First-principles data

compound & space group & case & method & remark & result & experiment \\
\hline
Co4NiAl3 & P4mm & - & AM05 & - & density of states N(E) averaged over approximately EF ± 0.2 eV 0.683 states/eV per atom; spin polarisation of the electronic states near the Fermi level -32.94 %; highest spin magnetic moment among all atomic sites 1.739 μB & - \\
MnCo2Sn & Fm-3m & - & DFT-LDA & - & density of states N(E) averaged over approximately EF ± 0.2 eV 0.323 states/eV per atom; Fermi velocity averaged over the Fermi surface 5.305 10⁵ m/s; spin polarisation of the electronic states near the Fermi level 78.64 %; highest spin magnetic moment among all atomic sites 3.058 μB; magnetocrystalline anisotropy energy (positive for an easy axis) 0.000 meV/atom; magnetocrystalline anisotropy energy per unit volume (positive values favor an easy axis) 0.000 MJ/m³ & ordered moment = 3.6 μB (L2_1, for Mn) \\
Mg₃PdGa₂Al₃ & P6̄2m, no. 189 & - & DFT (PBEsol) & doubtful & density of states N(E) averaged over approximately EF ± 0.2 eV 0.340 states/eV per atom & - \\
orthorhombic tungsten phosphide & - & - & MS0 & - & density of states N(E) averaged over approximately EF ± 0.2 eV 0.368 states/eV per atom & - \\
ScZr₂In₃ & Cmmm, no. 65 & -3.6% biaxial strain parallel to (010) & r2SCAN-L & - & density of states N(E) averaged over approximately EF ± 0.2 eV 0.786 states/eV per atom & - \\
Fe₃CoSi₄ & R3, no. 146 & +1.2% biaxial strain parallel to (0001) & r2SCAN meta-GGA & - & density of states N(E) averaged over approximately EF ± 0.2 eV 0.429 states/eV per atom; spin polarisation of the electronic states near the Fermi level -63.37 %; highest spin magnetic moment among all atomic sites 1.200 μB & - \\
HfTiRh6 & P4/mmm & - & rMS-RPBEl & - & density of states N(E) averaged over approximately EF ± 0.2 eV 0.845 states/eV per atom & - \\
Y₄Zn₃Ga & R3̄m, no. 166 & - & DFT-LDA & - & density of states N(E) averaged over approximately EF ± 0.2 eV 0.968 states/eV per atom & - \\
Ti₄C₃As & R3̄m, no. 166 & - & DFT (PBEsol) & - & density of states N(E) averaged over approximately EF ± 0.2 eV 0.415 states/eV per atom & - \\
ScTa₄Fe₅ & P4/mmm, no. 123 & - & WC & - & density of states N(E) averaged over approximately EF ± 0.2 eV 0.724 states/eV per atom; spin polarisation of the electronic states near the Fermi level 67.90 %; highest spin magnetic moment among all atomic sites 1.116 μB & - \\
Sc2MnAgC & P4/mmm & - & DFT (PBEsol) & not the ground state & density of states N(E) averaged over approximately EF ± 0.2 eV 0.940 states/eV per atom; spin polarisation of the electronic states near the Fermi level -48.30 %; highest spin magnetic moment among all atomic sites 1.578 μB; orbital magnetic moment of the most magnetic element 0.022 μB; modulus of rigidity (Hill average) 66.28 GPa; Young's modulus (Voigt–Reuss–Hill average) 163.4 GPa & - \\
TaMoIr₂Co₄ & Cmmm, no. 65 & - & r2SCAN meta-GGA & - & density of states N(E) averaged over approximately EF ± 0.2 eV 0.455 states/eV per atom; spin polarisation of the electronic states near the Fermi level -33.54 %; highest spin magnetic moment among all atomic sites 0.813 μB & - \\
Ir₃CuAl₆ & P3m1, no. 156 & +2% biaxial strain parallel to (0001) & rev-vdW-DF2 & - & density of states N(E) averaged over approximately EF ± 0.2 eV 0.438 states/eV per atom & - \\
ZrS & P4/nmm & - & DFT (PBEsol) & - & density of states N(E) averaged over approximately EF ± 0.2 eV 0.590 states/eV per atom; Fermi velocity averaged over the Fermi surface 5.669 10⁵ m/s & - \\
Mn₂RuIn & F4̄3m, no. 216 & - & DFT-LDA & - & density of states N(E) averaged over approximately EF ± 0.2 eV 0.839 states/eV per atom; Fermi velocity averaged over the Fermi surface 1.812 10⁵ m/s; spin polarisation of the electronic states near the Fermi level 85.83 %; highest spin magnetic moment among all atomic sites 3.061 μB & - \\
W₂TiTe₆ & P6̄m2, no. 187 & - & DFT-LDA & - & density of states N(E) averaged over approximately EF ± 0.2 eV 0.275 states/eV per atom & - \\